DFT results

Q: What does transition-state theory on HSE06-D3(BJ)//r2SCAN+rVV10 give for the reaction O-H* + SiH2(NMe2)2 → O-SiH2(NMe2)* + HNMe2 (first ligand exchange) on hydroxylated α-Al2O3(0001), with 15.3 bridging OH per nm² (in-plane supercell area of 1.37 nm²) (remark: r2SCAN+rVV10 missed its lab check on barriers)?
A: The log10 of the rate constant of crossing the barrier in s⁻¹ (from the adsorbed state, 100 °C) is 5.3, the log10 of the rate constant of crossing the barrier in s⁻¹ (from the adsorbed state, 200 °C) is 6.7, the log10 of the rate constant of crossing the barrier in s⁻¹ (from the adsorbed state, 300 °C) is 7.6 and the log10 of the rate constant of crossing the barrier in s⁻¹ (from the adsorbed state, 400 °C) is 8.2.

Q: What does GGA-PBEsol give for an ordered alloy formed by replacing 1 out of every 16 Cu atoms with S in Cu (#225) (neutral Cu15S cell, space group Im-3m)?
A: The mean lattice constant a (of the host's cell) is 3.584 Å.